Calculated properties

At the r²SCAN+U+rVV10 level, CoRe2O8 [P-3m1] shows a N_V (300 K) of 3.6e+20 cm⁻³, a splitting between the top valence band and the next same-spin band of 0.12 eV and an absolute energy difference between the majority- and minority-spin VBMs of 0.71 eV.
At the DFT (r2SCAN) level, monoclinic YNb2Mn9 [No. 12] shows a DOS(E_F) of 0.49 per eV per atom.
According to DFT (r2SCAN), Ca2YAg3 [P4/mmm] has a hyperbolic bandwidth of 0.00 eV and a mean ε2 over 800–2500 nm (interband only, no Drude term) of 25.
At the DFT (r2SCAN) level, monoclinic Zr2RhIr [No. 6] shows a bulk elastic modulus of 173 GPa.
According to DFT (r2SCAN), Sc6PtCu5 [Cmmm] has a position of the reflectivity dip of 460 nm and a reflectivity at the dip of 26 %.
At the DFT (r2SCAN) level, tetragonal Hf3Al2 [No. 136] shows an EFG tensor eigenvalue V_zz for Al of 1.28 ×10²¹ V/m², an EFG asymmetry (Al) of 0.03, an absolute value of the nuclear quadrupole coupling constant of aluminum of 4.55 MHz and a highest zero-field quadrupole resonance frequency of the Al nuclei of 1.36 MHz.
According to r²SCAN+U, cubic Ba2BiFeO6 [No. 225] has a Fe 3d orbital occupancy per atom of 5.6, a Fe 3d-band center vs. VBM (occupied states) of -6.01 eV, an O 2p orbital occupancy per atom of 5.2 and an O 2p-band center vs. VBM (occupied states) of -2.31 eV.
According to DFT (r2SCAN), orthorhombic ordered Mg0.5Cd0.5NpO4 [No. 65] has a splitting between the top valence band and the next same-spin band of 0.00 eV.
At the r²SCAN+rVV10 shifted to the HSE06 gap level, triclinic AgBi2F12 [No. 2] shows an index of refraction at 589 nm for light polarized 20° from the c-axis of 1.69, a refractive index at 589 nm in a direction 29° from the a axis of 1.75 and a RI at 589 nm (vibration direction 44° from b) of 1.79.
According to DFT (r2SCAN), cubic Nd3Ni6Ga2 [No. 229] has an average Bader volume per Nd atom of 20.6 Å3, an average Bader volume per Ni atom of 14.3 Å3 and an average Bader volume per Ga atom of 16.9 Å3.
According to r²SCAN+rVV10 shifted to the HSE06 gap, trigonal KPbInCl6 [No. 163] has an ordinary refractive index at 589 nm of 1.84 and a c-axis refractive index at 589 nm of 1.79.
At the DFT (r2SCAN) level, YPtSi [I41md] shows an average Bader charge of Y of 1.85 e, an average Bader charge of Pt of -2.22 e and an average Bader charge of Si of 0.37 e.